DFT results

Q: What does ωB97X-D3(BJ) give for gaseous GaCl2(NEt2)⁺ (doublet, cation of: dichloro(diethylamido)gallium)?
A: The Hirshfeld charge on the Ga atom is 0.57 e, the Hirshfeld charge on each Cl atom is -0.10 e, the Hirshfeld charge on the diethylamido ligand is 0.64 e, the Hirshfeld spin population on the Ga atom is 0.03, the Hirshfeld spin population on each Cl atom is 0.01 and the Hirshfeld spin population on the diethylamido ligand is 0.95.